First-principles data

When a Σ5(210) grain boundary in Cu with S in hole 1, in a 2-fold cell is calculated with PET-MAD (a learned potential), the segregation energy normalized by the number of defects is -0.799 eV, the grain boundary energy is 0.524 J/m^2 and the excess volume per unit grain boundary area is 0.784 Å. We ran PET-MAD (a learned potential) on a (10-11) grain boundary in ruthenium with sulfur replacing the host atoms at both the open site and the compact site and found that its segregation energy normalized by the number of defects is -0.912 eV, its grain boundary energy is -1.82 J/m^2 and its excess volume per unit grain boundary area is 4.04 Å. When a (11-21) boundary between ruthenium grains with F inserted in cavity 1 and C in cavity 3 is calculated with PET-MAD (a learned potential), the segregation energy normalized by the number of defects is -0.526 eV and the excess volume per unit grain boundary area is 0.963 Å. We ran PET-MAD (a learned potential, grain ang: 16, relaxed ang: 12) on a Σ5(310) grain boundary in Mo with C in hole 1 and C in hole 2, in a 2-fold cell and found that its segregation energy normalized by the number of defects is -1.78 eV, its grain boundary energy is -0.18 J/m^2 and its excess volume per unit grain boundary area is 0.559 Å. We ran PET-MAD (a learned potential) on a Σ7(123) grain boundary in Cu with C in hole 1 and found that its segregation energy normalized by the number of defects is -0.644 eV, its grain boundary energy is 0.493 J/m^2 and its excess volume per unit grain boundary area is 0.345 Å. We ran r2SCAN (VASP, on a learned potential's structure, cutoff ev: 450, mesh ang: 32) on a Σ3(111) grain boundary in Cu with O in hole 1 and found that its segregation energy normalized by the number of defects is -0.314 eV and its grain boundary energy is -0.892 J/m^2. We ran PET-MAD (a learned potential) on a (31-40) grain boundary in Ru with C in hole 2 and found that its segregation energy normalized by the number of defects is -0.747 eV, its grain boundary energy is 1.26 J/m^2 and its excess volume per unit grain boundary area is 0.381 Å. We ran PET-MAD (a learned potential) on a Σ13(320) grain boundary in Mo with S in hole 1 and S for its roomy atom and its tight atom taken out and found that its segregation energy normalized by the number of defects is -1.76 eV and its excess volume per unit grain boundary area is 0.923 Å.